Computed values

tetragonal F7K3Ni2 (I4/mmm), point defect Vac_{F}^{0} (site 1 of 3), cell size N_atoms = 24 / r2SCAN+rVV10 (remark: not the ground state) / net spin moment of the cell 7 μB / largest spin moment on one atom 1.765 μB
B1 PbS, point defect Nb_{Pb}, substituted fraction x = 1/16 / DFT-PBEsol (remark: doubtful: the moment doesn't fit the electron count, so bands are partly filled on this k-mesh) / net spin moment of the cell 1.597 μB / largest spin moment on one atom 0.862 μB
cubic Al2CNb3 (P4132), point defect Cr_{Nb}, doped with 8.33% chromium / MS-PBEl (remark: doubtful: the moment doesn't fit the electron count, so bands are partly filled on this k-mesh) / net spin moment of the cell 1.726 μB / largest spin moment on one atom 2.281 μB
Ba6ZrS8 (Fm-3m), neutral S vacancy (6-fold site), 30-atom cell / MS1 / net spin moment of the cell 0.002 μB / largest spin moment on one atom 0.000 μB
K2Li2SSe (P4mm), N substituting for S, 1 in 4 / r2SCAN+rVV10 / net spin moment of the cell 1 μB / largest spin moment on one atom 0.708 μB
orthorhombic O4SnSr2 (Cmce), point defect Ag_{Sr}, substituted fraction x = 1/8 / DFT-r2SCAN / net spin moment of the cell 1 μB / largest spin moment on one atom 0.344 μB
AlB2N3 (Pm), neutral N interstitial, 48-atom cell / DFT-r2SCAN / net spin moment of the cell 1 μB / largest spin moment on one atom 0.416 μB
trigonal AlIn2P3 (P3m1), point defect Mg_{In} (site 3 of 4), substituted fraction x = 1/16 / DFT (LDA) (remark: doubtful) / net spin moment of the cell 0.002 μB / largest spin moment on one atom 0.000 μB
Ga3Al3AsSb5 (P3m1), neutral Ga-on-Sb antisite (site 1 of 5), 36-atom cell / EV93 (remark: doubtful: the moment doesn't fit the electron count, so bands are partly filled on this k-mesh) / net spin moment of the cell 0.877 μB / largest spin moment on one atom 0.107 μB
NaH3N2C2O3 (P21/m), As substituting for O (site 1 of 3), 1 in 12 / DFT (LDA) / net spin moment of the cell 1 μB / largest spin moment on one atom 0.331 μB
monoclinic O8Ta2Zn3 (C2/c), point defect Sb_{Zn} (site 2 of 2), substituted fraction x = 1/6 / DFT-r2SCAN / net spin moment of the cell 1 μB / largest spin moment on one atom 0.150 μB
orthorhombic GaMg2N4Sb (Pmn21), point defect Au_{Mg}, substituted fraction x = 1/8 / DFT-PBEsol / net spin moment of the cell 1 μB / largest spin moment on one atom 0.245 μB